Simulation summary

Calculations on the (100) surface plane of orthorhombic HgZn2Se3 (Imm2) (4.1 Å slab) with PBE+D3(BJ) (remark: doubtful: it includes the strain energy of another functional's geometry) yield a surface energy of 0.39 J/m2.
In the lab, Fe (Im-3m) shows a mean surface energy of 2.1 J/m² (generally measured just below the melting point). Calculations on the (110) surface plane of bcc elemental iron (Im-3m) (17.7 Å slab) with DFT-LDA (remark: doubtful: it includes the strain energy of another functional's geometry) yield a surface energy of 3.30 J/m2.
Calculations on the (100) surface plane of orthorhombic hafnium(IV) oxide (Pca21) (7.9 Å slab) with rev-vdW-DF2 (remark: doubtful: it includes the strain energy of another functional's geometry) yield a surface energy of 1.62 J/m2.
Calculations on the (11-20) surface plane of rhombohedral GaAlP2 (R3m) (5.8 Å slab) with PET-OMat-S+D3(BJ) (machine-learned potential) yield a surface energy of 1.14 J/m2.
With GGA-PBEsol, we obtain for the (110) surface plane of tiemannite (mercury(II) selenide) (6.7 Å slab) (remark: doubtful: it includes the strain energy of another functional's geometry) a surface energy of 0.23 J/m2.
With AM05, we obtain for the (010) surface plane of orthorhombic CoNiAlAs (Pmc21) (5.7 Å slab) (remark: doubtful: it includes the strain energy of another functional's geometry) a surface energy of 2.47 J/m2.
With Stillinger-Weber (force field), we obtain for the (010) surface plane of orthorhombic CdZnSSe (Pmc21) (21.1 Å slab) a surface energy of 0.82 J/m2.
With PBE+D2, we obtain for the (110) surface plane of B1 scandium(III) nitride (11.1 Å slab) (remark: doubtful: it includes the strain energy of another functional's geometry) a surface energy of 3.19 J/m2.
Calculations on the (001) surface plane of orthorhombic CoRu (Cmcm) (5.9 Å slab) with MACE-MPA-0 (machine-learned potential) yield a surface energy of 2.55 J/m2.
With GGA-PBEsol, we obtain for the (010) surface of Li3AlGa2S3Se3 (Cm) (11.0 Å film) a surface energy of 0.26 J/m2.
Calculations on the (11-20) surface plane of hexagonal AlCu (P-6m2) (5.5 Å slab) with GGA-PBEsol (remark: doubtful: the k-mesh, or the interpolation on it, may be too coarse) yield a surface energy of 1.33 J/m2.
With GGA-PBEsol, we obtain for the (100) surface plane of tetragonal BaAl2Te4 (I422) (4.2 Å slab) a surface energy of 0.23 J/m2.
Calculations on the (001) surface of Pt2Mo-type VNi2 (Immm) (15.0 Å film) with r2SCAN+rVV10 (remark: doubtful: it includes the strain energy of another functional's geometry) yield a surface energy of 3.30 J/m2.
With GGA-PBE, we obtain for the (110) surface plane of tetragonal HfVO4 (I41md) (4.7 Å slab) a surface energy of 0.78 J/m2.
Calculations on the (11-20) surface plane of hexagonal LaRu3SiSb (P-6m2) (8.6 Å slab) with GGA-PBE (remark: doubtful: it includes the strain energy of another functional's geometry) yield a surface energy of 1.35 J/m2.
Calculations on the (010) surface plane of monoclinic Li2Au3Sn (C2/m) (6.3 Å slab) with SevenNet-0 (machine-learned potential) yield a surface energy of 0.54 J/m2.
Calculations on the (001) surface of MoPt2 (Immm) (16.5 Å film) with GGA-PBE (remark: doubtful: it includes the strain energy of another functional's geometry) yield a surface energy of 2.24 J/m2.
Calculations on the (010) surface plane of orthorhombic PdNiGeSi (Pmn21) (11.5 Å slab) with GGA-PBE yield a surface energy of 1.28 J/m2.
With GGA-PBE, we obtain for the (010) surface plane of monoclinic GaAlB2N4 (Cm) (5.7 Å slab) (remark: doubtful: it includes the strain energy of another functional's geometry) a surface energy of 1.07 J/m2.
Calculations on the (11-20) surface plane of hexagonal HfWN2 (P-6m2) (7.4 Å slab) with PET-OMat-S (machine-learned potential) yield a surface energy of 1.99 J/m2.
Calculations on the (100) surface plane of tetragonal ZrGa3 (I4/mmm) (3.9 Å slab) with PET-OMat-S (machine-learned potential) yield a surface energy of 1.32 J/m2.
With PET-OMat-S (machine-learned potential), we obtain for the (10-10) surface plane of trigonal TiTaAlC (P-3m1) (8.0 Å slab) a surface energy of 2.62 J/m2.
Calculations on the (100) surface plane of tetragonal niobium monophosphide (I41md) (8.4 Å slab) with rev-vdW-DF2 (remark: doubtful: it includes the strain energy of another functional's geometry) yield a surface energy of 2.98 J/m2.
Calculations on the (100) surface plane of rutile germanium(IV) oxide (8.9 Å slab) with r²SCAN yield a surface energy of 1.23 J/m2.
Experiment gives Y2O3 (cubic, Ia-3) a mean surface energy of 1.66 J/m² (surface enthalpy). Calculations on the (0001) surface plane of rhombohedral yttrium sesquioxide (R-3c) (5.1 Å slab) with PW91 (remark: doubtful: it includes the strain energy of another functional's geometry) yield a surface energy of 1.28 J/m2.
With PET-OMat-S (machine-learned potential), we obtain for the (010) surface plane of orthorhombic In3PAs2 (Imm2) (12.8 Å slab) a surface energy of 0.45 J/m2.
With revPBE, we obtain for the (11-20) surface plane of rhombohedral CdZnTe2 (R3m) (9.0 Å slab) (remark: doubtful: it includes the strain energy of another functional's geometry) a surface energy of 0.19 J/m2.
Calculations on the (010) surface plane of orthorhombic RuCuBC (Amm2) (5.3 Å slab) with MACE-MPA-0 (machine-learned potential) yield a surface energy of 1.40 J/m2.
Calculations on the (100) surface plane of matlockite-type barium hydride chloride (11.1 Å slab) with rSCAN (remark: doubtful: it includes the strain energy of another functional's geometry) yield a surface energy of 0.49 J/m2.
With PW91, we obtain for the (100) surface plane of orthorhombic Pb3Se2Te (Immm) (6.7 Å slab) (remark: doubtful: it includes the strain energy of another functional's geometry) a surface energy of 0.52 J/m2.
With Stillinger-Weber (force field), we obtain for the (11-20) surface plane of trigonal Zn4S3Se (P3m1) (9.6 Å slab) a surface energy of 1.11 J/m2.
Calculations on the (010) surface plane of orthorhombic GeSiO4 (Cmmm) (15.3 Å slab) with GGA-PBEsol yield a surface energy of 1.17 J/m2.